Q: What does r²SCAN+rVV10 give for orthorhombic ScGe(010) deposited on hexagonal Ru(0001), fit 3?
A: The work of interfacial separation is 3.29 J m-2, the d$_{min}$ (film–substrate) is 2.47 Å and the contact potential difference Φ(film) − Φ(substrate) is -2.34 eV.

Task: estimate the r²SCAN+rVV10 result for Fm-3m Au(111) on I4/mcm Ta2Si(211), fit 2.
Answer: work of interfacial separation 3.24 J m-2, d$_{min}$ (film–substrate) 2.38 Å and contact potential difference Φ(film) − Φ(substrate) 0.838 eV

Q: What does r²SCAN+rVV10 give for Ga(010) on top of zircon-structured YVO$_4$(100) (remark: this method failed a lab check: a work of adhesion's change between two substrates)?
A: The work of separation (WoS) is 0.600 J m-2, the metal–substrate work of adhesion W$_a$ (not exceeding 2σ_metal) is 0.601 J m-2 and the contact angle is 123 degrees.

Q: What does r²SCAN+rVV10 give for zinc-blende BN(110) deposited on orthorhombic YF$_3$(010)?
A: The work of interfacial separation is 1.19 J m-2, the d$_{min}$ (film–substrate) is 1.53 Å and the interface dipole Δ is 1.17 eV.

Task: estimate the r²SCAN+rVV10 result for monoclinic NbTe$_2$(20$\bar{1}$) deposited on face-centered cubic Au(111), fit 2.
Answer: work of interfacial separation 0.921 J m-2, d$_{min}$ (film–substrate) 2.77 Å and contact potential difference Φ(film) − Φ(substrate) -0.277 eV

Task: estimate the r²SCAN+rVV10 result for monoclinic LaTaO$_4$(100) deposited on tetragonal SnO$_2$(100).
Answer: work of interfacial separation 0.917 J m-2, d$_{min}$ (film–substrate) 2.27 Å and interface dipole Δ -2.03 eV

Q: What does r²SCAN+rVV10 give for HfO$_2$(010) [Pbca] deposited on orthorhombic MgSiN$_2$(010)?
A: The work of interfacial separation is 4.15 J m-2, the d$_{min}$ (film–substrate) is 1.68 Å and the interface dipole Δ is 1.16 eV.

Task: estimate the r²SCAN+rVV10 result for rhombohedral Zr$_3$O(0001) deposited on MgCu2-type ScNi$_2$(111).
Answer: work of interfacial separation 4.59 J m-2, d$_{min}$ (film–substrate) 2.43 Å and contact potential difference Φ(film) − Φ(substrate) -0.366 eV